r²SCAN+SOC gives molybdenum oxide (MoO3) (Cmcm, No. 63) (remark: The undoped crystal's own electrons and holes change the coefficient by 10 μV/K or more up to 10¹⁸ per cm³ at 300 K, up to 10²⁰ at 600 K and up to 10²⁰ at 900 K, and the second set's often at heavier doping and lower temperature too. Those values, of which some even have their sign reversed, hang on the gap, and on giving electrons and holes the same relaxation time. r2SCAN usually makes a gap too narrow. HSE06 gives these bands a gap of 1.10 eV) a Seebeck coefficient along c at zero doping and T = 300 K of -406 μV K⁻¹, a Seebeck coefficient along c at zero doping and T = 600 K of -219 μV K⁻¹ and a Seebeck coefficient along c at zero doping and T = 900 K of -161 μV K⁻¹. r²SCAN+rVV10 predicts that barium silver uranium sulfide (Ba3AgUS6) (R-3c, No. 167) has an average self-force constant of Ag of 14 N/m, an average self-force constant of Ba of 71 N/m, an average self-force constant of U of 287 N/m and an average self-force constant of S of 88 N/m. DFT-r2SCAN predicts that fluorite-type CoSi2 (Fm-3m, No. 225) has a Tc (μ* = 0.10) of 1.0 K and a Tc (μ* = 0.16) of 0.12 K. PBEsol+U gives MgMnTi(PO4)3 (Cc) a largest squared electromechanical coupling factor for thickness-shear vibration of 0.6 %, a maximum effective transverse piezoelectric coefficient e31,f of 0.22 C/m2 and a maximum harvesting FOM (e31,f)²/(ε_0ε_r) of 0.5 GPa.